Computed values

Ru-site Al at the commensurate RuAl(110)/TiN(111) heterointerface, N-terminated on the TiN side, single antisite per 1.64 nm², domain-matched 13:21 in surface cells, rotated 11.3°, residual strain of 1.7% and -1.2% in the TiN
functional: RPBE
remark: the same calculation in r2SCAN missed its lab check; an idealized interface, with no sites tried inside the TiN
Rice-Wang change in the work of separation per antisite atom (negative if embrittling) (antisite atom on the TiN fracture surface): -0.07 eV